Simulation summary

1. orthorhombic LiNaK2SSe [Pmm2], (100) plane strained biaxially by +0.5%: GGA-PBEsol static dielectric constant 10.8
2. trigonal PdO2 [P-3m1]: LDA+U (remark: doubtful: it relaxed to a cell whose proportions differ from the given one's by over 8%) elastic stiffness constant C44 39.97 GPa, Hill-averaged Poisson ratio 0.257
3. monoclinic Ni2FeS4 [C2/m], same cell size and shape as FeNi2Se4: HSE (remark: doubtful) largest on-site spin moment 3.843 μB
4. CdI2-type VI2, uniaxial [1-100] strain of +1.5%: rVV10 largest on-site spin moment 2.779 μB, E_strain 1.137 meV per atom, axial stress under uniaxial loading (tensile positive) 0.757 GPa
5. cubic Ag4PdYb [F-43m]: r²SCAN formation energy -0.21 eV atom⁻¹
6. Cd4BeTe5 [R3m], +2% uniaxial strain along [0001]: GGA-PBEsol (remark: doubtful) ε_∞ (isotropic average) 8.751, static refractive index n(0) averaged over directions 2.958
7. monoclinic MgGeP2O8 [C2/m]: r²SCAN computed E_g (direct) 4.434 eV
8. trigonal YLaCN2O2 [P3m1]: rSCAN computed E_g (direct) 4.246 eV
9. tetragonal Al2GaZr [I4/mmm]: vdW-DF3-opt1 elastic stiffness constant C13 44.09 GPa, elastic stiffness constant C33 204.2 GPa, elastic stiffness constant C44 83.92 GPa, Hill-averaged Poisson ratio 0.198, longitudinal acoustic velocity (polycrystalline average) 6.460 km s⁻¹, transverse sound velocity v_t of the polycrystalline aggregate 3.963 km s⁻¹
10. rhombohedral Al3PtTi2 [R-3m]: SevenNet-0 (machine-learned potential) atomic volume 15.8 Å³/atom
11. cubic GaCoFeHf [F-43m]: revTPSS computed energy gap 0.00 eV
12. tetragonal Ga5ZnSc [P4/mmm], same cell size and shape as YZnGa5: HISS computed energy gap 0.00 eV
13. monoclinic TiHf2Se4Te2 [C2/m]: optB86b-vdW electronic density of states near the Fermi level (within about 0.2 eV) 0.276 states/eV per atom
14. rhombohedral Sb2Se2Te [R3m], uniaxial [0001] strain of -1%: HSE06+D3(BJ) computed E_g (direct) 0.411 eV, E_strain 0.382 meV per atom, axial stress under uniaxial loading (tensile positive) -0.466 GPa
15. tetragonal B2SbAs [P-4m2]: DD-r2SCANH computed energy gap 1.37 eV
16. monoclinic Au2AsPO8 [C2], uniaxial [010] strain of +3.6%: PBEsol+D3(BJ) computed E_g (direct) 1.774 eV
17. BePd2 [I4/mmm]: LAK electronic density of states near the Fermi level (within about 0.2 eV) 0.309 states/eV per atom, mean magnitude of the group velocity on the Fermi surface 8.458 10⁵ m/s
18. tetragonal Sb2CrO2Se3 [I4/mmm]: BEEF-vdW electronic density of states near the Fermi level (within about 0.2 eV) 0.612 states/eV per atom, spin polarisation near the Fermi level 50.07 %, largest on-site spin moment 3.120 μB
19. trigonal BeCdSSe [P3m1]: GGA-PBEsol frequency of the lowest Γ-point optical mode (negative values denote imaginary frequencies) 21.53 1/cm
20. monoclinic SnPbMg2Se4 [P2/m]: r²SCAN atomic volume 24.6 Å³/atom
21. NiAuCu2 [R3m]: r²SCAN formation energy 0.14 eV atom⁻¹
22. orthorhombic CoVZr [Imma]: r²SCAN formation energy -0.17 eV atom⁻¹
23. cubic SnCoMn2 [F-43m], +2% biaxial strain in (111), no Poisson relaxation: GGA-PBEsol (remark: doubtful) frequency of the lowest Γ-point optical mode (negative values denote imaginary frequencies) 173.8 1/cm
24. monoclinic BiScO4 [P2/c]: PET-OMat-S+D3(BJ) (machine-learned potential) (remark: without LO-TO splitting) ω_max(Γ) 645 1/cm
25. tetragonal Al2GaIn2P5 [I-4m2]: RS-DDH computed E_g (direct) 2.195 eV
26. VCuPd2 [I-4m2]: MACE-MPA-0 (machine-learned potential) formation energy -0.14 eV atom⁻¹
27. monoclinic Ga3SiCN3 [Pm]: HSE06+BSE refractive index at 589 nm including excitonic effects 2.509
28. CrAu4 [I4/m]: PET-OMat-S (machine-learned potential) (remark: not the ground state; without LO-TO splitting) ω_max(Γ) 169 1/cm
29. B2NP [Pmc21], +1.2% biaxial strain in the (001) plane: LDA E_strain 4.693 meV per atom, half-trace of the in-plane stress tensor (compression negative) 7.449 GPa
30. orthorhombic AlZn2Cu3 [Cmmm]: HSE03 frequency of the lowest Γ-point optical mode (negative values denote imaginary frequencies) 49.55 1/cm
31. trigonal SnGe5 [P3m1], external pressure of 4.5 GPa: HSE (remark: doubtful) computed energy gap 0.21 eV
32. Ir2PtNi [I-4m2], +1.5% biaxial strain in the (001) plane: GGA-PBEsol frequency of the lowest Γ-point optical mode (negative values denote imaginary frequencies) 140.4 1/cm